Computed values

formula & symmetry & case & theory & remark & result \\
\hline
SrAg2Ge2 & I4/mmm & - & PET-OMAD-S (machine-learned potential) & - & bulk modulus 67 GPa \\
NbMo3N4 & P-6m2 & - & PBE & doubtful: it includes the strain energy of another functional's geometry & formation energy -0.58 eV/atom \\
NiCuAl & I4mm & - & MACE-MPA-0 (machine-learned potential) & - & bulk modulus 145 GPa \\
TiAl$_{3}$ & P4/mmm, no. 123 & fixed CoAl$_{3}$ cell & PBEsol & doubtful & mean Fermi velocity 3.684 10⁵ m/s \\